monoclinic Sn3Ge3Si in Cm | HSE12 | density of states within about 0.4 eV of the Fermi level: 0.017 states/eV per atom
orthorhombic Pd5Cu2Sb in Fmmm | OFR2 | density of states within about 0.4 eV of the Fermi level: 0.550 states/eV per atom